Simulation summary

tetragonal titanium tantalum nitride TiTaN2 (I4_1/amd, no. 141), oxygen trapped by the titanium vacancy, O next to 1 Ti and 2 Ta and 3 N by PBEsol on rescaled r2SCAN geometries (remark: not checked against measurements; the real crystal is probably full of vacancies, unlike this ideal one) → vacancy trapping energy of interstitial oxygen neglecting zero-point energy (positive when trapping is favorable) 1.18 eV, O–vacancy binding energy (relative to interstitial O, positive for attraction, with r2SCAN ZPE correction) 1.19 eV